Computed values

Formula  Space group  System  Functional  Remark  Dipolar hyperfine constant T(¹⁸³W) (A∥ = A_iso + 2T) [MHz]
InGaZnO4  P2/m, no. 10  substitutional tungsten on the indium site (W_In), Ga and Zn ordered in rows, charge +2, spin 1/2, on the In site with 6 O at a mean 2.19 Å, about Ci symmetry, nucleus: W with 6 O at 1.92 to 2.04 Å, part of the defect and with the most spin  PBEsol on HSE06 geometries  transition-metal guests' couplings missed their lab check; sensitive to the k-mesh; the orbital term is left out, and may be large; the isotropic part lacks core polarization  -28.6
ordered Hf0.5Zr0.5O2  Pc, no. 7  defect pair of substitutional gallium on the hafnium site and substitutional tungsten on the hafnium site (Ga_Hf–W_Hf), polar orthorhombic phase, Hf and Zr in alternate (001) planes, charge -2, spin 3/2, about C1 symmetry, nucleus: W with 6 O at 2.05 to 2.20 Å, part of the defect and with the most spin  DD-PBE0 on HSE06 geometries  transition-metal guests' couplings missed their lab check; the orbital term is left out, and may be large; the isotropic part lacks core polarization  -2.99
baddeleyite-type HfO2  -  defect pair of substitutional barium on the hafnium site and substitutional tungsten on the hafnium site (Ba_Hf–W_Hf), charge -1, spin 1/2, about C1 symmetry, nucleus: W with 6 O at 1.76 to 2.11 Å, part of the defect and with the most spin  DD-PBE0 on HSE06 geometries  transition-metal guests' couplings missed their lab check; the orbital term is left out, and may be large; the isotropic part lacks core polarization  -37.8